crystal, system, method, remark, transition level above valence band of monoclinic HfO2 (+1/0) [eV], transition level above valence band of monoclinic HfO2 (0/-1) [eV]
oxygen vacancy with an added hydrogen atom near the interface of monoclinic HfO2(001) deposited on amorphous SiO2, 0.2 Å from interface 1 in m-HfO2, HISS, one site in one model; a metastable level in HSE06; the defect moves or rebonds away from this site; includes a wider rearrangement of the stack; its depth differs with its charge; the same calculation in HSE06 missed its lab check, 5.88, 4.54